crystal & symmetry & case & lab value & theory & result \\
\hline
BaRu2H7 & Cmmm & - & - & r2SCAN meta-GGA & average volume per atom 9 Å3/atom \\
Ge₂₃Si₄ & Fd3̄m & gap: HSE06, wavelength: 589, thickness: 500 & - & r2SCAN+rVV10 with independent particles and HSE06's gap & spread in the absorption edge across light polarizations 0.00 eV; linear absorption coefficient at a wavelength of 589 nm 6.05 per μm; photovoltaic efficiency limit for an absorber thickness of 500 nm 23.6 %; ε∞ (IPA) 14.08 \\
Na₂Hf₂CBi₂ & I4/mmm & - & - & DFT-LDA & mass density 8.79 g/cm3; DOS at EF 0.31 per eV per atom \\
Sn₂O₃ & Pmn2₁ & - & - & r2SCAN+rVV10 & average volume per atom 15 Å3/atom \\
Ta₂AuBe₂ & P4/mbm & - & - & r2SCAN meta-GGA & mass density 14.15 g/cm3; signed distance to the hull of all other phases (positive above) -26 meV atom⁻¹; cohesive energy per atom 5.63 eV per atom; DOS at EF 0.32 per eV per atom \\
Li₃RhH₄ & Cmcm & - & - & r2SCAN meta-GGA & mass density 2.90 g/cm3; signed distance to the hull of all other phases (positive above) -15 meV atom⁻¹; cohesive energy per atom 2.91 eV per atom \\
LaZn₂In₄ & Cmmm & - & - & DFT (PBEsol) & average volume per atom 23 Å3/atom \\
CsRb₂ & P6₃/mmc & wavelength: 633, thickness: 10 & - & r2SCAN meta-GGA & difference in %R between polarizations (λ = 633 nm) 2 points \\
CdZrO₃ & R3c & - & - & r2SCAN+rVV10 & electron DOS mass 0.43 m_e; smallest principal value of the conduction-band effective mass tensor 0.41 m_e; electron effective mass in the heaviest direction 0.50 m_e; energy of the next band above the CBM at the same k-point, relative to the CBM 1.60 eV; valence-band DOS effective mass 5.44 m_e; hole effective mass in the lightest direction 2.78 m_e \\
Li₅Pt₆P₆ & Im3̄m & - & - & r2SCAN meta-GGA & average volume per atom 15 Å3/atom \\
Ba₂Se₂S & I4₁md & - & - & HSE06 hybrid DFT & computed direct band gap 1.58 eV \\
SrGaN & P4/nmm & - & - & linear response in PBEsol & electron-phonon coupling parameter λel-ph 0.35 \\
half-Heusler TaPtGa & - & - & - & HSE06 hybrid DFT & computed energy band gap 1.6 eV \\
LiMgIn & Pmma & wavelength: 250, thickness: 10 & - & PBEsol, for the best-conducting or the mean polarisation & lowest plasmon energy for the electric field along the most conductive direction or averaged over directions 11.25 eV \\
BaAlH₅ & Pna2₁ & - & - & r2SCAN+rVV10 & mass density 3.48 g/cm3; signed distance to the hull of all other phases (positive above) -45 meV atom⁻¹; cohesive energy per atom 2.98 eV per atom \\
K₂CdSnS₄ & I4̄ & - & K2CdSnS4 (monoclinic): density 3.209 g/cm³ (calculated from lattice parameters, X-ray) & r2SCAN meta-GGA & mass density 3.15 g/cm3; signed distance to the hull of all other phases (positive above) 14 meV atom⁻¹; cohesive energy per atom 3.25 eV per atom \\